Simulation summary

LAK on r2SCAN geometries run on amorphous In-Ga-Zn oxide (In:Ga:Zn = 4:2:3), hydroxyl's H at interstitial H (charge -1; with two electrons trapped on metals) (remark: such values missed their lab check, which had only other elements; a learned potential made the glass; most sites may ionize in a larger cell; some sites include a lasting rearrangement of the glass; most sites are probably less stable than at charge +1) finished: size of the quadrupole coupling C_Q of ²H (mean over 24 sites) = 0.229 MHz, size of the quadrupole coupling C_Q of ²H (lowest of 24 sites) = 0.111 MHz, size of the quadrupole coupling C_Q of ²H (highest of 24 sites) = 0.291 MHz, scatter (1σ) of the size of the quadrupole coupling C_Q of ²H (over 24 sites) = 0.051 MHz
DFT-r2SCAN run on amorphous InGaZnO_x (In/Ga/Zn molar ratio 1/1/4), H on metal at an O vacancy holding one H (charge +1) (remark: such values missed their lab check, which had only other elements; a learned potential made the glass; some sites include a lasting rearrangement of the glass) finished: size of the quadrupole coupling C_Q of ²H (mean over 18 sites) = 0.052 MHz, size of the quadrupole coupling C_Q of ²H (lowest of 18 sites) = 0.035 MHz, size of the quadrupole coupling C_Q of ²H (highest of 18 sites) = 0.096 MHz, scatter (1σ) of the size of the quadrupole coupling C_Q of ²H (over 18 sites) = 0.016 MHz, size of the quadrupole coupling C_Q of ²H (mean over the 6 sites where it's bonded to 1 Ga and 1 Zn) = 0.063 MHz, size of the quadrupole coupling C_Q of ²H (mean over the 3 sites where it's bonded to 2 Zn) = 0.047 MHz